{"formula": "Ag at the coincidence interface of Ir(111) with Ti-terminated TiN(111)", "case": "one solute atom per 1.02 nm², matched at 16:13 surface cells, rotated by 13.9°, TiN strained by 0.8% and 0.8%", "xc": "r2SCAN", "remark": "not checked against measurements; an idealized interface, with no sites tried inside the TiN; the conductor would break within itself first", "surface segregation energy E_seg^surf relative to substitution in bulk Ir, solute on the Ir fracture surface (negative if bound) [eV]": -1.45}
{"formula": "Ru(101̄0) surface carrying 6.5 adsorbed sulfur atoms per nm², with no termination before adsorption", "case": "reaction S(g) → S(surface), 0.92 nm² cell", "xc": "RPBE//r2SCAN+rVV10", "remark": "r2SCAN+rVV10 missed its lab check; r2SCAN+rVV10's magnetism here may be an artefact", "integral reaction energy at this coverage, averaged from zero coverage [eV]": -5.14}
{"formula": "antipolar o-Hf₀.₇₅Zr₀.₂₅O₂ (Pbca) with Ge substituted at 3.12% of the cation sites", "case": "stress-free, one quasi-random Hf23Zr8GeO64 cell", "xc": "r2SCAN+rVV10", "remark": "not checked against measurements", "shortest lattice parameter of the pseudocubic cell [Å]": 4.998, "middle pseudocubic lattice parameter [Å]": 5.049, "longest pseudocubic lattice parameter [Å]": 5.215}
{"formula": "2H-MoS2", "sg": "P63/mmc", "case": "Re on Mo's site next to a vacancy of S, 2H polytype, at the measured lattice, charge +1, atom: S with 1 Re at 2.37 Å and 2 Mo at 2.40 to 2.41 Å, 2.4 Å from the defect", "xc": "r2SCAN", "ground-state partial charge on sulfur from Bader analysis [e]": -0.54, "S Bader charge variation ΔQ with respect to the perfect lattice [e]": 0.08}
{"formula": "rock-salt MgO:Nb,Li with 1 Nb_Mg and 3 Li_Mg in 16 formula units", "case": "lowest arrangement found, stress-free, space group Fmm2", "xc": "r2SCAN+rVV10", "remark": "not checked against measurements", "mean Li–X distance (X = bonded atom) [Å]": 2.143, "shortest Li bond length [Å]": 2.039, "CN_eff(Li)": 5.7, "largest deviation of Li from its ideal lattice site [Å]": 0.15, "mean Mg–X distance (X = bonded atom) [Å]": 2.087, "shortest Mg bond length [Å]": 2.007}
{"formula": "regular Si-N bond at the nitrogen-treated SiO₂/4H-SiC interface, polar faces", "case": "0.3 Å into the amorphous SiO2 from interface 1, the Si face, (0001), of 4H-SiC against nitrided SiO2, total charge 0, reaction: among the atoms of Si-N + HCl, a step that breaks Si-C and Cl-H and forms Si-Cl, Si-C and N-H", "xc": "r2SCAN+rVV10", "remark": "one path at one site in one model; the reactants have a lower arrangement; not checked against measurements", "reaction energy, ΔE [eV]": -1.57}
{"formula": "ferroelectric orthorhombic HfO₂", "case": "Ti on the Hf site paired with Al on the Hf site (Ti_Hf–Al_Hf), charge 0, spin 1/2, about C1 symmetry, nucleus: Al with 6 O at 1.88 to 2.03 Å, part of the defect, 1.88 Å from the atom with the most spin", "xc": "r2SCAN on HSE06 geometries", "remark": "a lower, rearranged state exists; the electron may be partly the host's own; the isotropic part lacks core polarization", "a_iso(²⁷Al) [MHz]": -28.5, "²⁷Al anisotropic hyperfine constant b (A∥ = a + 2b) [MHz]": 1.01}
{"formula": "an O vacancy with added Cl near the interface of amorphous SiO2 on β-Ga2O3(-201)", "case": "1.0 Å into the β-Ga2O3 from interface 1", "xc": "HSE06", "remark": "one site in one model", "total spin magnetic moment (q = +1) [μ_B]": 0.00, "distance from the Cl atom to its nearest bonded neighbor, Ga, in the +1 charge state [Å]": 2.428, "intrinsic atomic orbital charge, Cl atom, q = +1 [e]": -0.11}
{"formula": "NH₂-functionalized (101) face of α-cristobalite SiO₂ (4.9 groups/nm²)", "case": "band of the Si-N stretch of NH2 bonded to Hf and Si (one mode per cell) at the reacting site after the step N-H* + Hf(NEtMe)4 → N-Hf(NEtMe)3* + HNEtMe, 1.6 nm² cell", "xc": "rev-vdW-DF2", "remark": "such values missed their lab check in r2SCAN+rVV10; one of several forms of this termination; the product may have lower forms; less sure, as it couples to atoms that were held", "harmonic wavenumber [cm^-1]": 766}
{"formula": "a-HfSiO₄", "case": "reaction Si-O + CH3OH → Si-OCH3 + H-O of one molecule with one Si-O bond, mean over 3 typical bonds", "xc": "r2SCAN on r2SCAN+rVV10 geometries", "remark": "barely checked against measurements; a learned potential made the glass; probably about 0.2 eV too low, to judge by coupled cluster on molecules; the search is unsure in glasses with a metal; at some sites the attacked bond doesn't fully break; at some sites a higher saddle may lie on the way", "transition state energy ETS (referenced to the free gas and pristine glass) [eV]": 2.26}
{"formula": "SiH₂I₂* → SiH₂I* + I* step on IrSi(011) with Si termination, axes b < a < c, and 19.1 Ir per nm² preadsorbed", "case": "1.57 nm² cell", "xc": "rev-vdW-DF2", "remark": "this method missed its lab check on clean surfaces' barriers; it may split as it lands; the surface itself rearranges; the saddle is mainly another motion than the bond's breaking", "activation energy (Ea) relative to the adsorbed reactant state [eV]": 0.30}
{"formula": "bilayer of a-Al₂O₃ on top of a-InGaZn₄O₇", "case": "O atom (bonded to 3 Al at 1.82 to 1.88 Å and 1 Zn at 2.23 Å; 4.6 Å from the defect's centre; 0.2 Å into the amorphous Al2O3 from the interface) at an O vacancy (charge +2; 2.2 Å into the amorphous InGaZn4O7 from the interface) in a stack", "xc": "r2SCAN ΔSCF on HSE06 geometries", "remark": "atoms' shifts narrowly missed their lab check; one small model of the interface", "ΔEB(O 1s) referenced to the average line position inside the a-Al₂O₃ layer without the defect [eV]": 1.82}
{"formula": "the reaction SiH2I2* → SiH2I* + I* on Si-terminated NbSi2(10-12) precovered with 7.8 CH3 per nm²", "case": "1.53 nm² cell", "xc": "RPBE//rev-vdW-DF2", "remark": "the saddle has no imaginary mode on a rigid slab; the surface itself rearranges; the layer rearranges into a higher form than its reference, and a lower one may exist; may include a further rebuilding of the surface; an earlier saddle may be higher; it binds differently on the clean surface", "change in apparent activation energy relative to the clean surface, both measured from the gas phase [eV]": 2.62}
{"formula": "zinc-blende AsB", "case": "Si on the B site paired with an As antisite on the B site (Si_B–As_B), in its lowest form at each charge", "xc": "HSE06", "remark": "not checked against measurements", "change in defect formation energy at -1.5% volumetric strain under hydrostatic deformation, charge state 0 [meV]": 414, "change in defect formation energy at +1.5% volumetric strain under hydrostatic deformation, charge state 0 [meV]": -405, "change in defect formation energy at -2% biaxial strain in the (001) plane, most favorable orientation, charge state 0 [meV]": 630, "change in defect formation energy at +2% biaxial strain in the (001) plane, most favorable orientation, charge state 0 [meV]": -955, "change in defect formation energy at -1% strain under uniaxial stress along [110] for charge state 0, most favorable orientation [meV]": 111, "change in defect formation energy at +1% strain under uniaxial stress along [110] for charge state 0, most favorable orientation [meV]": -254}
{"formula": "Ga on As's site near the interface of Al2O3 on cation-terminated In0.5Ga0.5As(001)", "case": "8.0 Å into the In0.5Ga0.5As from interface 1, the upper cation-terminated (001) face of In0.5Ga0.5As against Al2O3, at a site bonded to 2 Ga + 2 In", "xc": "HSE06", "remark": "one site in one model; shallow levels aren't counted", "energetically favoured charge state with EF at the top of the In₀.₅Ga₀.₅As valence band [e]": 0.00, "q(EF = E_CBM), In₀.₅Ga₀.₅As [e]": -1}
{"formula": "transition state of the gas-phase ligand exchange Ni(CH2CHCH2)Cp + GeH4 → NiHCp + GeH3CH2CHCH2", "case": "triplet path", "xc": "ωB97X-D3(BJ)", "breaking Ni–C bond length [Å]": 2.13, "MBO(Ni–C) for the breaking bond": 1.05, "breaking Ge–H bond length [Å]": 2.03, "MBO(Ge–H) for the breaking bond": 0.27, "forming Ni–H bond length [Å]": 1.58, "Mayer's bond order for the nascent nickel-hydrogen bond": 0.66}
{"formula": "α-Ga₂O₃", "sg": "R3̄c, no. 167", "case": "K on the Ga site (K_Ga)", "xc": "r2SCAN with HSE06 band edges + a polaron self-interaction correction", "remark": "the host's gap may be too narrow; the carriers probably lie mostly on the host's atoms", "E(−/2−) - E_VBM [eV]": 2.48, "E_CBM - E(−/2−) [eV]": 2.16}
{"formula": "gas-phase silylation Cu(iPr-amd) + Si2Cl6 → Cu(SiCl3) + SiCl3N(C(CH3)(NCH(CH3)2))(CH(CH3)2)", "case": "iPr-amd: N,N'-diisopropylacetamidinate", "xc": "transition-state theory with Eckart tunneling on ωB97M-V//ωB97X-D3(BJ)", "remark": "not checked against measurements; in ωB97M-V at 300 °C it's limited by collisions, so only an upper bound; overstated, as the saddle lies below the reactants; the pair may be trapped as a complex", "log10 of the reaction efficiency k/k_coll at 100 °C in the high-pressure limit": 0.0, "log10 of the reaction efficiency k/k_coll at 200 °C in the high-pressure limit": 0.0, "log10 of the reaction efficiency k/k_coll at 300 °C in the high-pressure limit": 0.0, "log10 of the reaction efficiency k/k_coll at 400 °C in the high-pressure limit": 0.0}
{"formula": "Bi_4 adsorbed on pristine rutile TiO₂(110)", "case": "unreacted with the surface", "xc": "PBEsol", "remark": "the same calculation in r2SCAN+rVV10 missed its lab check; depends on the slab's thickness", "ΔE(upright or heaped − flat-lying) [eV]": -0.96}
{"formula": "bare amorphous InGaZnO4", "case": "band of the rock of CH3 bonded to Al (mixed with the Zn-O stretch of O bonded to Al and three Zn; Al-C stretch of CH3 bonded to Al; the 4th highest in wavenumber of 4 such; one mode per cell) at the reacting site before the step AlMe2* → AlMe* + Me* (earlier: AlMe3 monomer dissociates at its bond to Me), 1.2 nm² cell", "xc": "PBEsol", "remark": "not checked against measurements; one small patch, and a learned potential made the glass; rough, from few k-points", "infrared band strength per cell, summed over the two in-plane axes [km/mol]": 24}
{"formula": "O/Al(111) at a coverage of 1.2 atoms/nm²", "case": "recoil ejection of Al from the surface, kick along the outward normal to the Al atom, which has 9 Al-Al and 1 Al-O bonds to the surface and lies 0.76 Å below the highest atom, 0.83 nm² cell at 0 K", "xc": "RPBE on r2SCAN geometries", "remark": "the same calculation in r2SCAN missed its lab check on differences between elements' cohesive energies", "frozen-geometry removal energy E_rem of neutral Al [eV]": 4.17}
{"formula": "amorphous In₂O₃", "case": "In atom (bonded to 6 O; 2.64 Å from the defect) at interstitial H (charge +1; as a hydroxyl; nearest metals In at 2.5 Å, In at 2.6 Å, In at 2.7 Å, In at 2.8 Å and In at 3.0 Å)", "xc": "r2SCAN", "remark": "not checked against measurements; a learned potential made the glass; without the cell's charged background, about 0.2 eV higher per unit of positive charge; with the core hole its sign may differ", "initial-state indium 1s core-electron binding energy minus its mean value in the film without defects [eV]": 0.10, "In 1s binding energy shift without final-state effects, relative to the same atom in the absence of the defect [eV]": 0.23}
{"formula": "S-doped InSb (F-43m, 4.5×10²⁰ cm⁻³, 3.12% of Sb sites substituted)", "case": "periodic array of neutral dopants, at the undoped r2SCAN+rVV10 lattice, no spin-orbit coupling", "xc": "r2SCAN", "remark": "the same calculation in HSE06 missed its lab check; the doped cell's gap is inverted", "theoretical doping-induced band gap change between the host-like band edges [eV]": -0.148}
{"formula": "wurtzite GaN", "sg": "P63mc", "case": "As on N's site next to Fe on Ga's site, charge -1, spin 2, about C1 symmetry, nucleus: Ga with 4 N at 1.91 to 1.96 Å, 3.15 Å from the atom with the most spin, mean of 2 alike", "xc": "HSE06", "e²qQ/h for ⁶⁹Ga [MHz]": -13.4, "η": 0.42, "integrated spin magnetization in the atom's Voronoi volume [electrons]": 0.008, "s-projected spin magnetization within the atom's PAW sphere [electrons]": 0.003, "spin-up minus spin-down p occupation in the atom's PAW sphere [electrons]": 0.003, "Nd↑ − Nd↓ in the atom's PAW sphere [electrons]": 0.003}
{"formula": "Hf₀.₅Zr₀.₅O₂ (polar orthorhombic Pca2₁) doped with Sr on 6.25% of the cation sublattice and charge-balanced by vacancies on 3.12% of O sites", "case": "clamped to the polar phase's (111) plane at 0% biaxial strain, in its own lowest orientation, one quasi-random Hf15Zr15Sr2O62 cell", "xc": "PBEsol", "remark": "not checked against measurements", "total energy difference with respect to the Pca2_1 ferroelectric film [meV per formula unit]": 0.0}
{"formula": "amorphous indium-zinc oxide (1:2 In:Zn)", "case": "O atom (bonded to 2 In and 2 Zn; 3.45 Å from the defect) at an O vacancy holding one H (charge +1; as H on metal; the missing O was bonded to 1 In and 3 Zn; nearest metals Zn at 1.7 Å, In at 1.9 Å, Zn at 2.2 Å, Zn at 2.7 Å and In at 3.3 Å)", "xc": "r2SCAN", "remark": "not checked against measurements; a learned potential made the glass; without the cell's charged background, about 0.2 eV higher per unit of positive charge; with the core hole its sign may differ", "initial-state oxygen 1s core-electron binding energy minus its mean value in the film without defects [eV]": 0.45, "O 1s binding energy shift without final-state effects, relative to the same atom in the absence of the defect [eV]": 0.08}
{"formula": "Ni3Si", "sg": "Pm-3m", "case": "interstitial Co", "xc": "PBEsol on r2SCAN geometries", "Co site moment, m(Co) [μ_B]": 0.3}
{"formula": "baddeleyite (O₂Zr)", "case": "Sr on the Zr site paired with Cl on the O site (Sr_Zr–Cl_O), charge +3, at a 3-fold site of O, C1 symmetry, atom: the defect's Cl, with 4 O, 3 Zr and 1 Sr as neighbours", "xc": "r2SCAN", "Einstein frequency along the stiffest axis (all other atoms fixed) [cm^-1]": 464, "second-highest vibrational wavenumber from the single-atom partial Hessian (all other atoms frozen) [cm^-1]": 388, "single-atom vibrational frequency in the softest direction with all other atoms frozen [cm^-1]": 357, "highest single-atom vibrational wavenumber in a 72-site cell with one k-point and all other atoms frozen [cm^-1]": 477}
{"formula": "N vacancy with 2 H atoms added near the interface between Al₂O₃ and Al₀.₂₅Ga₀.₇₅N(0001)", "case": "1.5 Å into the Al0.25Ga0.75N from interface 1, the Ga face, (0001), of Al0.25Ga0.75N against Al2O3", "xc": "HISS", "remark": "one site in one model; a metastable level in HSE06; the passivant doesn't stay bonded at the defect; the defect moves or rebonds away from this site; an unsure charge correction; its depth differs with its charge; the same calculation in HSE06 missed its lab check", "thermodynamic charge transition level ε(+5/+4) referenced to the Al₀.₂₅Ga₀.₇₅N valence band maximum [eV]": 2.27, "thermodynamic charge transition level ε(+4/+3) referenced to the Al₀.₂₅Ga₀.₇₅N valence band maximum [eV]": 2.02}
{"formula": "CH₄ adsorbed on the Al/Ru termination of RuAl(110)", "xc": "rev-vdW-DF2", "remark": "this method missed its lab check", "binding energy to the surface (negative if bound) [eV]": -0.20}
{"formula": "InAs", "sg": "F-43m", "case": "under a constant hydrostatic pressure of 8 GPa, in tension along [100], other stresses relaxed, stress and strain counted from the hydrostatic state", "xc": "PBEsol", "remark": "past the first instability in r2SCAN", "true tensile stress σ at ε = 30% [GPa]": 13.1}
{"formula": "MoCl₅(ads) → MoCl₄(ads) + Cl(ads) on tetragonal MoSi₂(110) (Mo/Si termination)", "xc": "harmonic transition-state theory on RPBE//rev-vdW-DF2", "200 °C forward rate constant, log10(k/s⁻¹)": 9.8, "300 °C forward rate constant, log10(k/s⁻¹)": 10.4, "400 °C forward rate constant, log10(k/s⁻¹)": 10.8, "common logarithm of the rate constant of the back reaction in s⁻¹ per site, at 300 °C and unit coverages": 5.1, "log10 of the probability of reaction per surface impingement from the gas at 300 °C": 0.0}